We ran r2SCAN+rVV10 on the band of the bend of NH bonded to two Si (the lower in wavenumber of 2 such; 3 modes per cell) at the reacting site before the step N-H* + HfI4 → N-HfI3* + HI on β-Si₃N₄(0001) surface terminated with 6.0 NH₂ and 6.0 NH per nm² (cell area 1.5 nm²) and found that its share of the assigned vibration in the band is 70 %.
We ran r2SCAN+rVV10 on the band of the rock of CH2 bonded to C and N (mixed with the rock of CH3 bonded to C; the highest in wavenumber of 3 such; 2 modes per cell) at the reacting site after the step O-H* + Hf(NEt2)4 → O-Hf(NEt2)3* + HNEt2 on α-cristobalite SiO₂(101) surface with 4.9 single silanol groups per nm² (cell area 1.6 nm²) (remark: the product may have lower forms) and found that its share of the assigned vibration in the band is 42 %.